Q: What does r2SCAN give for the recoil ejection of ZrF from the surface of surface-fluorinated monoclinic ZrO2(-111) (F areal density 18.0 nm⁻²) (ZrF pushed outward along the surface normal as a whole, 3 Zr-O and 4 Zr-F bonds to the substrate, Zr 1.80 Å under the highest atom, 1.33 nm² surface cell, 0 K)?
A: The ⟨d(Zr-O)⟩ to the surface before the kick is 2.14 angstrom, the ⟨d(Zr-F)⟩ to the surface before the kick is 2.29 angstrom, the d(Zr-F) within the group, prior to the kick is 1.90 angstrom, the initial net Bader charge of the group is 2.13 e, the initial Bader charge of the Zr recoil atom is 2.77 e and the pre-recoil average Bader net charge of the fluorine atoms bonded to it is -0.75 e.